PBEsol run on DyCr2Si2C in P4/mmm finished: shear modulus = 120 GPa, Young's modulus = 293 GPa
r2SCAN run on Sm2Mn2Fe15 in R-3m finished: energy of formation = 0.06 eV/atom
r²SCAN+rVV10 run on K3B6O10Br in R3m finished: bulk modulus = 59 GPa
r2SCAN run on Mo2MnB2 in P4/mbm finished: energy of formation = -0.50 eV/atom